According to r2SCAN, CdZn6Te7 (R3m) has a lowest zone-center optical phonon frequency (negative if imaginary) of 21.67 1/cm, an average ε∞ of 7.852 and a long-wavelength index of refraction (isotropic average) of 2.802.

At the LDA level, L12 TiNi3 (Pm-3m, cubic) shows a lowest zone-center optical phonon frequency (negative if imaginary) of 209.9 1/cm.

At the MS-B86bl level, B4As3P (Cm, monoclinic) shows a volume per atom of 13.3 Å^3/atom.

At the r2SCAN level, Cu2ZnGeTe4 (I-4, tetragonal) (-1.5% isotropic strain within the (001) plane) shows an out-of-plane strain ε⊥ for the (001) orientation of 1.643 %.

At the PBEsol level, ScCuGe (P-62m, hexagonal) shows an enthalpy of formation of -0.72 eV atom⁻¹.

According to LDA, HfPtPd2 (P4/mmm, tetragonal) has an enthalpy of formation of -0.99 eV atom⁻¹.

At the LDA level, Fe3Zn (R-3m, rhombohedral) shows a calculated VBM–CBM gap of 0.00 eV.

At the SevenNet-0 (machine-learned potential) level, TaIr5 (Cmmm, orthorhombic) (+1.5% isotropic strain within the (001) plane) (remark: without LO-TO splitting) shows a highest optical phonon frequency at Γ of 147 1/cm.

According to HSE06, Ba4SeS5 (Cm, monoclinic) has a calculated VBM–CBM gap of 2.64 eV.

At the PBEsol level, AgICl6 (Fm-3m, cubic) shows an enthalpy of formation of -0.28 eV atom⁻¹.

According to PBEsol, BeZn3Te4 (P-43m, cubic) (-0.75% isotropic strain within the (111) plane) (remark: without LO-TO splitting) has a highest optical phonon frequency at Γ of 439 1/cm.

According to optB88-vdW, MgLaAl2 (P4/mmm, tetragonal) has a DOS within ~0.2 eV of EF of 0.459 states/eV per atom.